Simulation summary

## monoclinic HfO2 [P21/c], W on Hf's site next to a vacancy of Hf, charge -3, spin 1/2, about C1 symmetry, nucleus: Hf with 7 O at 2.04 to 2.23 Å, 3.44 Å from the atom with the most spin
r²SCAN on HSE06 geometries results
remark: hardly checked against measurements for such a metal; the isotropic part lacks core polarization
isotropic hyperfine coupling constant of ¹⁷⁷Hf: 13.8 MHz
axial part (A∥ − A_iso)/2 of the ¹⁷⁷Hf hyperfine tensor: 0.35 MHz